{"compound": "the gas-phase dissociation Mo(C4H6)(CO)2⁺ → Mo(C4H6)(CO) + CO⁺", "system": "ligand: butadiene", "method": "ωB97M-V//ωB97X-D3(BJ)", "remark": "not checked against measurements; a ground state's spin is unsure", "0 K dissociation energy [eV]": 9.02}
{"compound": "COOH* → CO* + OH* reaction on silicon-terminated MnP-type RhSi(011) (axes b < a < c)", "method": "r2SCAN+rVV10//rev-vdW-DF2", "remark": "not checked against measurements", "reaction energy with each species adsorbed separately [eV]": -0.83}
{"compound": "hexagonal La₂O₃", "space_group": "P3̄m1", "system": "Br replacing O, Wyckoff 1a site, coordinated by 6 La and 6 O, mean neighbour distance 2.94 Å", "method": "HSE06 hybrid DFT", "remark": "a lower state may be missing; a further charge may be stable; this method missed its lab check", "highest thermodynamically stable charge state [e]": 1}
{"compound": "pristine W(110)", "system": "bis(acetylacetonato)dicarbonylruthenium adsorbed, 1.48 nm² periodic slab model", "method": "optB88-vdW//r2SCAN+rVV10", "remark": "not checked against measurements; crowded by its periodic images; the adsorbed molecule has a nearly broken bond", "ΔE_ads for the molecularly adsorbed state (negative = stable) [eV]": -4.77}
{"compound": "glassy SiO₂", "system": "one He atom, diffusion bottleneck of a single cell, in an Si6O6 ring, centered 2.31 Å from the closest atom of the guest-free glass, closest contact d(He–O) = 2.47 Å", "method": "r2SCAN+rVV10", "remark": "not checked against measurements; a learned potential made the glass", "permeation activation energy EP (maximum along the most favorable pathway through the glass, measured from the free gas) [eV]": 0.14, "diffusion activation energy ED (maximum along the most favourable pathway through the glass, measured from the most stable site) [eV]": 0.19, "ΔZPE (permeation barrier) [eV]": 0.04}
{"compound": "gaseous In(OH)2", "system": "name: dihydroxoindium", "method": "ωB97X-D3(BJ)", "In Hirshfeld charge [e]": 0.56, "net Hirshfeld charge per coordinated OH group [e]": -0.28, "spin population (Hirshfeld) of the indium atom": 0.66, "Hirshfeld spin population ρs of each hydroxo group": 0.17}
{"compound": "gaseous Zr(OMe)3(SH)", "method": "PBE0-D3(BJ)", "μ [D]": 3.48, "E(HOMO) [eV]": -6.81, "calculated H-L gap [eV]": 6.36, "E_ZPVE [kJ/mol]": 348.7, "absolute entropy at 298 K (standard state) [J/(mol K)]": 518, "harmonic frequency of the mode with the highest IR intensity [cm-1]": 1208}
{"compound": "amorphous Si₃N₄, surface groups: 4.3 NH₂/nm² + 4.3 NH/nm²", "system": "reaction [C11H19O2]* + Ru(tmm)(CO)3 → [C11H19O2]Ru(tmm)(CO)2* + CO (Ru(tmm)(CO)3 = tricarbonyl(trimethylenemethane)ruthenium) at a full inhibitor layer of 2,2,6,6-tetramethyl-3,5-heptanedione (enol) (bound by Hthd + NH2* → C11H19O2* + NH3; 1.7 per nm²), 1.16 nm² periodic slab model", "method": "ωB97M-V//r2SCAN+rVV10", "remark": "not checked against measurements; its edge-sharing tetrahedra may be unusually reactive; one patch of a glass that a learned potential made; the slab has a lower form", "reaction energy to the adsorbed products, relative to the separated reactants [eV]": 1.34, "energy of the separated products relative to the separated reactants [eV]": 1.36}